formula; symmetry; method; remark; alloy formation enthalpy from the Immm parent compounds Ni4Cu and Ni4Au [meV per atom]
Ni-Cu-Au compound Ni8CuAu; No. 12; LDA; doubtful: it includes the strain energy of another functional's geometry; 4.822